Computed values

transition-state theory on r2SCAN+rVV10 run on bare W(110), bis(ethylcyclopentadienyl)ruthenium adsorbed on a full inhibitor layer of acetylacetone (enol) (bound by Hacac → C5H7O2* + ½ H2; 2.7 per nm²), 1.48 nm² cell, gas at 10 Pa (remark: not checked against measurements; with estimated vibrations) finished: lg θeq for molecular adsorption at 250 °C, with no reactions considered = -7.6
transition-state theory on optB88-vdW//r2SCAN+rVV10 run on a-SiO₂ with a surface OH coverage of 4.1 per nm², MoOCl4 adsorbed on a full inhibitor layer of acetic acid (bound by AcOH + OH* → C2H3O2* + H2O; 3.4 per nm²), less one molecule per cell,, at a gas pressure of 10 Pa, in a 1.45 nm² simulation cell (remark: not checked against measurements; one patch of a glass that a learned potential made; the slab has a lower form; with estimated vibrations) finished: lg θeq for molecular adsorption at 400 °C, with no reactions considered = -5.9
transition-state theory on HSE06-D3(BJ)//r2SCAN+rVV10 run on amorphous Si₃N₄ with surface densities of 4.3 NH₂ and 4.3 NH per nm², HfCl4 adsorbed on a full inhibitor layer of benzoic acid (bound by PhCOOH + NH2* → C7H5O2* + NH3; 4.3 per nm²), less one molecule per cell,, at a gas pressure of 10 Pa, in a 1.16 nm² simulation cell (remark: not checked against measurements; one patch of a glass that a learned potential made; the slab has a lower form; with estimated vibrations) finished: lg θeq for molecular adsorption at 250 °C, with no reactions considered = -6.1
transition-state theory on optB88-vdW//r2SCAN+rVV10 run on clean ruthenium (0001) surface, (cyclopentadienyl)tris(dimethylamido)hafnium adsorbed on a full inhibitor layer of hexanethiol (bound by HexSH → C6H13S* + ½ H2; 5.7 per nm²), less one molecule per cell,, at a gas pressure of 10 Pa, in a 1.57 nm² simulation cell (remark: not checked against measurements; with estimated vibrations) finished: lg θeq for molecular adsorption at 250 °C, with no reactions considered = -6.6
transition-state theory on r2SCAN+rVV10 run on F-terminated TiN(111) (a full F monolayer on the sites of the next N layer), tricarbonyl(trimethylenemethane)ruthenium adsorbed, at a gas pressure of 10 Pa, in a 0.93 nm² simulation cell (remark: not checked against measurements) finished: lg θeq for molecular adsorption at 250 °C, with no reactions considered = -9.7
transition-state theory on ωB97M-V//r2SCAN+rVV10 run on a-Al₂O₃ with a surface OH coverage of 7.2 per nm², H2O adsorbed on a full inhibitor layer of butylphosphonic acid (bound by BuPO3H2 + OH* → PC4H10O3* + H2O; 5.4 per nm²), at a gas pressure of 10 Pa, in a 1.11 nm² simulation cell (remark: r2SCAN+rVV10 missed its lab check on layers' densities and losses; one patch of a glass that a learned potential made; the reference surface relaxed to a lower form; the slab has a lower form) finished: lg θeq for molecular adsorption at 250 °C, with no reactions considered = -7.3